[r²SCAN+rVV10] BeNH (P4/nmm): formation energy = -0.9 eV atom⁻¹
[DD-RSH-CAM] triclinic K2Au2SnS4 (P-1, No. 2), potassium vacancy (VK), site 2i at 0.03 0.26 0.08 (remark: further charges may be stable): charge-state transition level (0/−1) referenced to the VBM = 0.73 eV, charge-state transition level (0/−1) under the CBM = 2.74 eV
[DFT (r2SCAN)] tetragonal Zr2Sb (I4/mmm, No. 139), (001) slab, top layer Zr, then Sb: scalar surface stress ½ Tr f (positive if tensile) = -2.4 N/m
[r²SCAN+U] Sr2PbO4-type manganese(II) orthogermanate, (111) slab, top layer 2 O, then MnO: local magnetic moment of the topmost Mn atoms = 4.00 μB